The etch step (*Si)3SiBr + HBr(g) → (*Si)2SiBr2 + *SiH (HBr breaking the Si-Si back bond) on H-terminated Si(111) (one H per surface Si atom) (1.15 nm² cell) was studied in rev-vdW-DF2//r²SCAN+rVV10 (remark: not checked against measurements; other bonds change too), where its energy change on forming the product from the separated reactants equals 0.35 eV.

the reaction cyclo[C(CH3)CH2CH2CHCH]* → MeCpH* + H* on Rh(111) (MeCpH: 1-methylcyclopentadiene) was studied in rev-vdW-DF2 (remark: not checked against measurements), where its reaction energy at infinite separation of the adsorbed species equals -0.43 eV.

Within optB88-vdW//rev-vdW-DF2, CHNH$_{2}$* → NH$_{2}$* + CH* on Ru(10$\bar{1}$5) (remark: not checked against measurements) is found to have a reaction energy at infinite separation of the adsorbed species of -1.14 eV.

CH$_{3}$(a) → CH$_{2}$(a) + H(a) on RhAl(110)-Al/Rh was studied in rev-vdW-DF2 (remark: not checked against measurements), where its reaction energy at infinite separation of the adsorbed species equals 0.26 eV.

Within RPBE//rev-vdW-DF2, Ti(NH$_{3}$)Br(a) → Ti(NH$_{3}$)(a) + Br(a) on TiN(100)-N/Ti (remark: this method puts whole depositions too far uphill) is found to have a reaction energy at infinite separation of the adsorbed species of 1.06 eV.

Within r²SCAN+rVV10, the reaction P-O + H2 → P-H + H-O of one molecule with one P-O bond in amorphous phosphosilicate with a 1:8 phosphorus-to-silicon atom ratio (represented by Si$_{32}$P$_{4}$O$_{74}$) (at one 1.55 Å bond picked for a low transition state, with the attacked P bonded to 4 O, and the leaving O to 1 P and 1 Si at an angle of 147° to the bond) (remark: this method missed its lab check on reaction energies; the glass is a bond-switching model) is found to have a reaction energy ΔE referenced to the isolated molecule and the bare glass, negative if favorable of 0.64 eV.

Within rev-vdW-DF2, the elementary step *AlI + *H → *Al + *HI on the Al-terminated (110) surface of Al$_{3}$Ta (remark: this method puts whole depositions too far uphill; the surface itself rearranges) is found to have a reaction energy at infinite separation of the adsorbed species of 1.07 eV.

Within r²SCAN+rVV10//rev-vdW-DF2, the surface reaction Ta(CH$_{3}$O)(NH)* → Ta(NH)* + CH$_{3}$O* on the N termination of ε-phase TaN(10$\bar{1}$1) (remark: this method puts whole depositions too far uphill) is found to have a reaction energy at infinite separation of the adsorbed species of 0.21 eV.

Within optB88-vdW//rev-vdW-DF2, the reaction Ni(acac)* → Ni* + acac* on Ni/Si-terminated NiSi(111) (acac: acetylacetonate) (remark: this method puts whole depositions too far uphill) is found to have a reaction energy at infinite separation of the adsorbed species of -0.39 eV.

the reaction Ir(cod)(Cp)* → Ir(cyclo[CCH2CH2CHCHCH2CH2CH])(Cp)* + H* on Ir(111) (cod: 1,5-cyclooctadiene) was studied in optB88-vdW//rev-vdW-DF2 (remark: this method puts whole depositions too far uphill), where its reaction energy at infinite separation of the adsorbed species equals -2.50 eV.

Within r²SCAN+rVV10, the reaction MoO2Cl2 → MoO2Cl* + Cl* on bare NiAl(110) surface (0.92 nm² cell) (remark: not checked against measurements) is found to have an energy of the adsorbed products relative to the separated reactants of -2.76 eV.

Within RPBE//r²SCAN+rVV10, the etch step (*N)3Si(NH2) + H2O(g) → (*N)2Si(NH2)(OH) + *NH (H2O breaking the Si-N back bond) on NH$_{2}$/NH-terminated a-Si$_{3}$N$_{4}$ (4.3 NH$_{2}$ nm⁻², 4.3 NH nm⁻²) (at the Si that starts bonded to N at 1.72, N at 1.75, N at 1.77 and N at 1.77 Å, whose 1.77 Å bond breaks, 1.16 nm² cell) (remark: not checked against measurements; its edge-sharing tetrahedra may be unusually reactive; one patch of a glass that a learned potential made; one site of one small amorphous model; the surface is metastable, as it has a lower form) is found to have an energy change on forming the product from the separated reactants of 1.35 eV.